DFT results

When V_O–2F complex near the interface of a-SiO2 on a-InGaZnO4 (at a depth of 0.8 Å in amorphous InGaZnO4 from interface 1) is calculated with HSE06 (remark: one site in one model; includes a wider rearrangement of the stack; this method missed its lab check), the thermodynamic transition level ε(+2/0) relative to the valence band maximum of amorphous InGaZnO4 is 1.20 eV.